{"compound": "monoclinic hafnium oxide", "system": "nitrogen incorporated on the oxygen sublattice complexed with lithium at an interstitial site, charge +1, spin 1/2, on the O site with 3 Hf at a mean 2.08 Å, about C1 symmetry, nucleus: Hf with 6 O at 2.07 to 2.23 Å, 1 N at 2.15 Å and 1 Li at 2.46 Å, 2.15 Å from the atom with the most spin", "method": "r²SCAN on HSE06 geometries", "remark": "this charge is never the stable one", "N↑ − N↓ in the atom's Voronoi cell [electrons]": -0.007}